At the r²SCAN level, FeCr₅ (Cmmm, orthorhombic) (remark: doubtful: two programs disagree under PBEsol) shows a density of 6.990 g/cm³ and a mean distance from the Cr site to its 12 nearest neighbours of 2.662 Å.
At the r²SCAN level, TlScAg₂S₄ (I-4, tetragonal) shows a density of 4.946 g/cm³, a mean distance to the nearest neighbour of 2.495 Å, a lattice constant a of 5.869 Å, a lattice constant c of 11.57 Å and a mean distance from the Sc site to its 4 nearest neighbours of 2.460 Å.
According to GGA-PBEsol, PdRuCo₂ (P2₁/m, monoclinic) has a density of 10.94 g/cm³, a mean distance to the nearest neighbour of 2.486 Å, a lattice constant a of 4.511 Å, a lattice constant b of 2.610 Å, a lattice constant c of 8.542 Å and a β of the conventional cell of 100.8 °.
At the r²SCAN level, Cd₃SeTe₂ (Immm, orthorhombic) shows a density of 7.006 g/cm³, a mean distance to the nearest neighbour of 2.918 Å, a lattice constant a of 4.180 Å, a lattice constant b of 5.984 Å, a lattice constant c of 12.72 Å and a mean distance from the Cd site to its 6 nearest neighbours of 2.985 Å.
At the r²SCAN level, ZrTiCo2 (P4/mmm) (P4/mmm order with 33% unlike pairs) (remark: doubtful: the cells may be in different spin or electronic states, so their differences needn't come from the stated change) shows a density of 7.518 g/cm³ and a mean distance to the nearest neighbour of 2.581 Å.
At the rVV10 level, C₂₃H₁₁F₅Te₂S₂ (P-1, triclinic) shows a density of 2.213 g/cm³, a mean distance to the nearest neighbour of 1.301 Å, a lattice constant b of 10.65 Å, a lattice constant c of 12.63 Å and a mean distance from the Te site to its 2 nearest neighbours of 2.211 Å.
At the HSE level, YTeS (Cm, monoclinic) shows a density of 4.771 g/cm³, a mean distance to the nearest neighbour of 2.665 Å, a lattice constant a of 10.20 Å, a lattice constant b of 4.705 Å, a lattice constant c of 7.217 Å and a β of the conventional cell of 92.31 °.
According to r²SCAN, In₂NP (P3m1, trigonal) has a density of 5.607 g/cm³, a mean distance to the nearest neighbour of 2.295 Å, a lattice constant a of 3.855 Å, a lattice constant c of 12.64 Å and a mean distance from the P site to its first shell of neighbours of 3.222 Å.
At the r²SCAN level, V8Ta (I4/mmm) shows a density of 7.821 g/cm³, a mean distance to the nearest neighbour of 2.534 Å, a lattice constant a of 9.093 Å, a lattice constant c of 3.022 Å and a mean distance from the Ta site to its 8 nearest neighbours of 2.707 Å.
According to GGA-PBEsol, InPd4NiSn2 (Amm2) has a density of 10.72 g/cm³, a mean distance to the nearest neighbour of 2.678 Å, a lattice constant a of 4.243 Å, a lattice constant b of 7.326 Å, a lattice constant c of 8.341 Å and a mean distance from the In site to its 12 nearest neighbours of 2.881 Å.
According to r²SCAN, Al₄Au₂Pd (R-3m, rhombohedral) has a density of 8.080 g/cm³, a mean distance to the nearest neighbour of 2.560 Å, a lattice constant a of 3.984 Å, a lattice constant c of 27.28 Å and a mean distance from the Al site to its first shell of neighbours of 2.665 Å.
According to r²SCAN, Sn₂C (Fm-3m, cubic) has a density of 6.587 g/cm³, a mean distance to the nearest neighbour of 2.733 Å, a lattice constant a of 6.312 Å and a mean distance from the Sn site to its 4 nearest neighbours of 2.733 Å.